Computed values

Ag3 Ca1 Pd2 in P6/mmm by r²SCAN → color coordinate L* 76, a* 2, color parameter b* 10, C* value in CIELAB color space 10
CaLa6Zn5 in Cmmm by r²SCAN → color coordinate L* 83, a* 1, color parameter b* 0.00, C* value in CIELAB color space 1
Lu1 Re2 in P6₃/mmc by r²SCAN → color coordinate L* 83, a* 1, color parameter b* 6, C* value in CIELAB color space 6
Hf7Zr3 in Immm by r²SCAN → color coordinate L* 79, a* 0.00, color parameter b* 2, C* value in CIELAB color space 2
HfCoSi2 in Immm by r²SCAN → color coordinate L* 75, a* -3, color parameter b* 1, C* value in CIELAB color space 3
Ag3 Ga1 La1 in Cmcm by r²SCAN → color coordinate L* 83, a* -3, color parameter b* 15, C* value in CIELAB color space 15
Au2 Ba1 Ga1 Sn1 in P4/nmm by r²SCAN → color coordinate L* 81, a* -3, color parameter b* 8, C* value in CIELAB color space 8
Ag6 Ca5 Mg1 in Immm by r²SCAN → color coordinate L* 88, a* 2, color parameter b* 6, C* value in CIELAB color space 6
Al1 Pt1 Ru1 Sc1 in Pmmm by r²SCAN → color coordinate L* 79, a* 0.00, color parameter b* 10, C* value in CIELAB color space 10
SrIn2Al2 in I4/mmm by r²SCAN → color coordinate L* 82, a* 3, color parameter b* -6, C* value in CIELAB color space 7
Pd4Cu5 in I4/mmm by r²SCAN → color coordinate L* 82, a* 2, color parameter b* 6, C* value in CIELAB color space 7
Au3 Ba3 Zn2 in Cmcm by r²SCAN → color coordinate L* 82, a* 0.00, color parameter b* 6, C* value in CIELAB color space 6
Ta2Be17 in R-3m by r²SCAN → color coordinate L* 75, a* 2, color parameter b* -1, C* value in CIELAB color space 2
Ga4 Zn1 in P4̄2₁c by r²SCAN → color coordinate L* 95, a* 0.00, color parameter b* 0.00, C* value in CIELAB color space 0.00
Cu1 Ga1 Se4 Zn2 in R3m by r²SCAN → color coordinate L* 53, a* -2, color parameter b* -3, C* value in CIELAB color space 4
Ga4 Ni3 Ru1 in P4/mmm by r²SCAN → color coordinate L* 76, a* 0.00, color parameter b* 11, C* value in CIELAB color space 11